{"formula": "Mg2Be4GaAl3N8", "sg": "P-3m1", "xc": "HSE06", "HSE06 minimum same-k energy spacing from the lowest conduction band to the next near the conduction band minimum (up to 5 eV) [eV]": 0.37}
{"formula": "CaAl4O7", "sg": "C2/c", "xc": "HSE06", "HSE06 minimum same-k energy spacing from the lowest conduction band to the next near the conduction band minimum (up to 5 eV) [eV]": 2.50}
{"formula": "Al2Ge2O7", "sg": "C2/c", "case": "carriers: electrons", "xc": "HSE06", "HSE06 minimum same-k energy spacing from the lowest conduction band to the next near the conduction band minimum (up to 5 eV) [eV]": 1.97}
{"formula": "Ga4Ge3O12", "sg": "C2/m", "case": "carriers: electrons", "xc": "HSE06", "HSE06 minimum same-k energy spacing from the lowest conduction band to the next near the conduction band minimum (up to 5 eV) [eV]": 2.25}
{"formula": "BaGa4O7", "sg": "P63/m", "case": "carriers: electrons", "xc": "HSE06", "HSE06 minimum same-k energy spacing from the lowest conduction band to the next near the conduction band minimum (up to 5 eV) [eV]": 0.98}
{"formula": "BaMg3Ga2Ge2O10Cl2", "sg": "C2", "case": "carriers: electrons", "xc": "HSE06", "HSE06 minimum same-k energy spacing from the lowest conduction band to the next near the conduction band minimum (up to 5 eV) [eV]": 1.43}
{"formula": "Sn(SO4)2", "sg": "P21/c", "case": "carriers: electrons", "xc": "HSE06", "HSE06 minimum same-k energy spacing from the lowest conduction band to the next near the conduction band minimum (up to 5 eV) [eV]": 1.35}
{"formula": "Ga2AlIrO6", "sg": "P21/m", "case": "carriers: electrons", "xc": "HSE06", "HSE06 minimum same-k energy spacing from the lowest conduction band to the next near the conduction band minimum (up to 5 eV) [eV]": 0.76}
{"formula": "RbInO2", "sg": "Pbca", "case": "carriers: electrons", "xc": "HSE06", "HSE06 minimum same-k energy spacing from the lowest conduction band to the next near the conduction band minimum (up to 5 eV) [eV]": 0.59}
{"formula": "Bi4Ga2O9", "sg": "P21/c", "case": "carriers: electrons", "xc": "HSE06", "HSE06 minimum same-k energy spacing from the lowest conduction band to the next near the conduction band minimum (up to 5 eV) [eV]": 0.10}
{"formula": "BeSi4O9", "sg": "Ccc2", "xc": "HSE06", "HSE06 minimum same-k energy spacing from the lowest conduction band to the next near the conduction band minimum (up to 5 eV) [eV]": 1.04}
{"formula": "ordered Ga1.5Al0.5O3", "sg": "P21/m", "case": "carriers: electrons", "xc": "HSE06", "HSE06 minimum same-k energy spacing from the lowest conduction band to the next near the conduction band minimum (up to 5 eV) [eV]": 1.64}
{"formula": "SrHPO4", "sg": "P-1", "xc": "HSE06", "HSE06 minimum same-k energy spacing from the lowest conduction band to the next near the conduction band minimum (up to 5 eV) [eV]": 1.09}
{"formula": "Sr4GeSi3O8(OH)8", "sg": "P1", "xc": "HSE06", "HSE06 minimum same-k energy spacing from the lowest conduction band to the next near the conduction band minimum (up to 5 eV) [eV]": 1.91}
{"formula": "CaGe2O5", "sg": "Pbam", "xc": "HSE06", "HSE06 minimum same-k energy spacing from the lowest conduction band to the next near the conduction band minimum (up to 5 eV) [eV]": 2.17}
{"formula": "Si(SO4)2", "sg": "P21/c", "case": "carriers: electrons", "xc": "HSE06", "HSE06 minimum same-k energy spacing from the lowest conduction band to the next near the conduction band minimum (up to 5 eV) [eV]": 1.45}